Calculated properties

1. surface-hydroxylated m-HfO2(-111) (2.3 OH_t and 2.3 OH_br per nm²), Zr atom (in Cl3Zr; bonded to 3 Cl, and to 3 O of the surface) of the adsorbed product of the step O-H* + ZrCl4 → O-ZrCl3* + HCl, adsorbed at an areal density of 0.76/nm²: PBEsol ΔSCF on r2SCAN+rVV10 geometries (remark: not checked against measurements; the product may have lower forms; less sure for a transition metal in a compound) Zr 3d5/2 core-level shift with respect to Zr bound to 4 Cl atoms in gaseous ZrCl4 -2.16 eV
2. bare CoSi2(111), ending in a Si-Co-Si trilayer, Zr atom (bonded to 3 N and 5 C) of intact adsorbed ZrCp(NMe2)3, coverage 0.91 per nm²: r2SCAN ΔSCF on r2SCAN+rVV10 geometries (remark: not checked against measurements; less sure for a transition metal in a compound) core-level Zr 3d5/2 binding-energy shift (relative to Zr bonded to 3 N and 5 C in gaseous ZrCp(NMe2)3, after adding the adsorbate-free surface's work function) 0.89 eV, initial-state part of the Zr 3d5/2 shift (relative to Zr bonded to 3 N and 5 C in gaseous ZrCp(NMe2)3, after adding the adsorbate-free surface's work function) 3.72 eV, final-state (screening) part of the Zr 3d5/2 shift (relative to Zr bonded to 3 N and 5 C in gaseous ZrCp(NMe2)3, after adding the adsorbate-free surface's work function) -2.83 eV
3. bare Si(100), with buckled dimers (p(2×2)), Zr atom (bonded to 4 Cl, and to 2 Si of the surface) of intact adsorbed ZrCl4, coverage 0.85 per nm²: r2SCAN ΔSCF on r2SCAN+rVV10 geometries (remark: not checked against measurements; partly dissociated, with a bond stretched by over 18%; at best metastable, as a reacted form is lower; less sure, as electrons probably drifted into a level that the hole pulls down; less sure for a transition metal in a compound) Zr 3d5/2 core-level shift with respect to Zr bound to 4 Cl atoms in gaseous ZrCl4 -3.47 eV, final-state contribution to the Zr 3d5/2 core-level shift relative to Zr bonded to 4 Cl in gas-phase ZrCl4 -2.82 eV
4. hydroxylated monoclinic ZrO2(-111), with 4.5 bridging OH per nm², surface Zr atom (bonded to 6 O, and to S of the adsorbate; 1.8 Å below the adsorbate-free surface's top heavy atom; one of 2 alike) beside reacted H2S (split into SH (on Zr) and H (on O)), coverage 0.75 per nm²: PBEsol ΔSCF on r2SCAN+rVV10 geometries (remark: its lab check passed, but had no case like this; other products may be lower; less sure for a transition metal in a compound) Zr 3d5/2 binding energy shift relative to the substrate peak -0.01 eV
5. gaseous (cyclopentadienyl)tris(dimethylamido)zirconium (ZrCp(NMe2)3), Zr atom (bonded to 3 N and 5 C), isolated molecule: PBEsol ΔSCF on r2SCAN+rVV10 geometries (remark: its lab check passed, but lacked some of these elements; less sure for a transition metal in a compound) Zr 3d5/2 core-level shift with respect to Zr bound to 4 Cl atoms in gaseous ZrCl4 -3.77 eV
6. gaseous tetrakis(diethylamido)zirconium (Zr(NEt2)4), Zr atom (bonded to 4 N), gas phase, single molecule: RPBE ΔSCF on r2SCAN+rVV10 geometries (remark: its lab check passed, but lacked some of these elements; less sure for a transition metal in a compound) Zr 3d5/2 core-level shift with respect to Zr bound to 4 Cl atoms in gaseous ZrCl4 -4.11 eV
7. α-cristobalite SiO2(101) surface with 4.9 single silanol groups per nm², Zr atom (in C6H18N3Zr; bonded to 3 N, and to 2 O of the surface) of the adsorbed product of the step O-H* + Zr(NMe2)4 → O-Zr(NMe2)3* + HNMe2, adsorbed at an areal density of 0.61/nm²: PBEsol ΔSCF on r2SCAN+rVV10 geometries (remark: not checked against measurements; the product may have lower forms; less sure for a transition metal in a compound) core-level Zr 3d5/2 binding-energy shift (relative to Zr bonded to 4 N in gaseous Zr(NMe2)4) 0.92 eV
8. gaseous tetrakis(tert-butoxo)zirconium (Zr(OtBu)4), Zr atom (bonded to 4 O), gas phase, single molecule: RPBE ΔSCF on r2SCAN+rVV10 geometries (remark: its lab check passed, but lacked some of these elements; less sure for a transition metal in a compound) Zr 3d5/2 core-level shift with respect to Zr bound to 4 Cl atoms in gaseous ZrCl4 -2.84 eV
9. bare NiAl (110) substrate, Zr atom (bonded to 4 Cl, and to Ni of the surface) of intact adsorbed ZrCl4, adsorbed at an areal density of 1.08/nm²: RPBE ΔSCF on r2SCAN+rVV10 geometries (remark: not checked against measurements; less sure for a transition metal in a compound) shift in Zr 3d5/2 core ionisation energy (binding energy plus adsorbate-free surface work function) relative to zirconium attached to 4 Cl in ZrCl4 gas -3.91 eV
10. β-Si3N4(0001) with 6.0 NH2 and 6.0 NH per nm², Zr atom (in C4H14N3Zr; bonded to 3 N, and to 2 N of the surface) of the adsorbed product of the step N-Zr(NMe2)3* + NH3 → N-Zr(NH2)(NMe2)2* + HNMe2 (earlier: Zr(NMe2)4 binds at N-H and loses NMe2 as HNMe2), coverage 0.67 per nm²: r2SCAN ΔSCF on r2SCAN+rVV10 geometries (remark: not checked against measurements; the product may have lower forms; less sure for a transition metal in a compound) core-level Zr 3d5/2 binding-energy shift (relative to Zr bonded to 4 N in gaseous Zr(NMe2)4) -1.04 eV, initial-state part of the Zr 3d5/2 shift (relative to Zr bonded to 4 N in gaseous Zr(NMe2)4) -0.24 eV, final-state (screening) part of the Zr 3d5/2 shift (relative to Zr bonded to 4 N in gaseous Zr(NMe2)4) -0.80 eV
11. gaseous tetrakis(dimethylamido)zirconium (Zr(NMe2)4), Zr atom (bonded to 4 N), gas phase, single molecule: r2SCAN ΔSCF on r2SCAN+rVV10 geometries (remark: its lab check passed, but lacked some of these elements; less sure for a transition metal in a compound) Zr 3d5/2 core-level shift with respect to Zr bound to 4 Cl atoms in gaseous ZrCl4 -4.13 eV, initial-state contribution to the Zr 3d5/2 core-level shift relative to Zr bonded to 4 Cl in gas-phase ZrCl4 -3.69 eV, final-state contribution to the Zr 3d5/2 core-level shift relative to Zr bonded to 4 Cl in gas-phase ZrCl4 -0.44 eV
12. bare MgO(100), Zr atom (bonded to 4 N, and to O of the surface) of intact adsorbed Zr(NEtMe)4, coverage 0.71 per nm²: r2SCAN ΔSCF on r2SCAN+rVV10 geometries (remark: not checked against measurements; less sure for a transition metal in a compound) core-level Zr 3d5/2 binding-energy shift (relative to Zr bonded to 4 N in gaseous Zr(NEtMe)4) 0.03 eV, initial-state part of the Zr 3d5/2 shift (relative to Zr bonded to 4 N in gaseous Zr(NEtMe)4) 0.85 eV, final-state (screening) part of the Zr 3d5/2 shift (relative to Zr bonded to 4 N in gaseous Zr(NEtMe)4) -0.82 eV
13. uncovered (0001) face of ruthenium, Zr atom (bonded to 4 N, and to Ru of the surface) of intact adsorbed Zr(NMe2)4, adsorbed at an areal density of 0.99/nm²: PBEsol ΔSCF on r2SCAN+rVV10 geometries (remark: not checked against measurements; less sure for a transition metal in a compound) core-level Zr 3d5/2 binding-energy shift (relative to Zr bonded to 4 N in gaseous Zr(NMe2)4, after adding the adsorbate-free surface's work function) -0.08 eV
14. hydroxylated wurtzite ZnO(0001) (5.6 bridging OH/nm²), Zr atom (in Cl3Zr; bonded to 3 Cl, and to 2 O of the surface) of the adsorbed product of the step O-H* + ZrCl4 → O-ZrCl3* + HCl, adsorbed at an areal density of 0.92/nm²: r2SCAN ΔSCF on r2SCAN+rVV10 geometries (remark: not checked against measurements; the slab has an unscreened polarization field; the product may have lower forms; less sure, as electrons probably drifted into a level that the hole pulls down; less sure for a transition metal in a compound) Zr 3d5/2 core-level shift with respect to Zr bound to 4 Cl atoms in gaseous ZrCl4 -4.60 eV, final-state contribution to the Zr 3d5/2 core-level shift relative to Zr bonded to 4 Cl in gas-phase ZrCl4 -1.03 eV